Computed values

crystal & system & theory & remark & activation energy for permeation, from the gas phase to the top of the easiest path through the glass [eV] & bottleneck energy of the easiest diffusion path through the glass, relative to the most stable site [eV] & ZPE correction to the activation energy of permeation [eV] \\
\hline
non-crystalline Si₂N₂O & one Ar atom, one cell's permeation bottleneck, inside a 6 Si/5 N/1 O ring, center 1.82 Å from the nearest original glass atom position, tightest contact 2.39 Å from Ar to N & r2SCAN+rVV10 & not checked against measurements; a learned potential made the glass & 4.57 & 3.73 & 0.04 \\
a-SiOCN containing 11 at.% H (Si₄₀O₄₀N₁₈C₁₀H₁₄ cell) & one CH4 molecule, at one cell's bottleneck, in a ring of 11 Si, 2 C, 2 N and 7 O atoms, centred 2.29 Å from the nearest atom of the undisturbed glass, closest contact H to H 1.88 Å & r2SCAN+rVV10 & not checked against measurements; the glass is a bond-switching model & 0.32 & 0.67 & 0.11 \\